DFT results

Task: estimate the RPBE on rescaled PBEsol geometries result for a (430) slab of cubic rhodium (Rh) (Fm-3m) (unreconstructed (110) vicinal) (remark: not checked against measurements).
Answer: surface energy 2.22 J/m²

Q: What does GGA-PBEsol give for a (401) slab of cubic nickel (Ni) (Fm-3m) (unreconstructed (100) vicinal) (remark: not checked against measurements)?
A: The surface energy is 2.81 J/m².
In experiments on Ni (Fm-3m), the mean surface energy is 2.28 J/m² (solid-vapor surface).

Q: What does r2SCAN+rVV10 give for a freestanding (011)-oriented monoclinic Hf0.5Zr0.5O2 (P21/c) thin film with a thickness of 8 cation layers (plane-by-plane Hf/Zr alternation, 1 × (3 O exchanged for 2 N) per surface, cell area 38 Å²) (remark: not checked against measurements)?
A: The surface energy (mean of both faces, relative to the crystal and free NH3 and H2O at 0 K) is 3.99 J/m², the energy relative to the bulk monoclinic (P21/c) phase and free NH3 and H2O at 0 K is 1171.3 meV per cation, the energy change from the bare film (per 3 O replaced by 2 N, taking up NH3 and giving off H2O, negative if favorable) is 4.940 eV, the magnitude of the difference between its faces' vacuum levels is 0.04 eV and the change in ionisation energy from the bare film (from the bulk band edge, mean of both faces) is -0.98 eV.

Task: estimate the HSE06 on r2SCAN+rVV10 geometries result for a free-standing (010) film of 6 cation layers cut from non-polar orthorhombic (Pbcn) ZrO2 (indexed on a 5.0 × 5.6 × 5.2 Å cell, with 1 H2O taken up on each face per 26 Å² cell) (remark: the same calculation in r2SCAN+rVV10 missed its lab check; the Pbcn crystal isn't quite a minimum; it may have no barrier to the lower form; only metastable).
Answer: surface energy (mean of both faces, relative to the crystal and free H2O at 0 K) 0.51 J/m²